Calculated properties

Compound	Symmetry	Theory	Calculated minimum direct band gap [eV]
monoclinic KFe₂PdBr₈	Cm	HSE06	1.42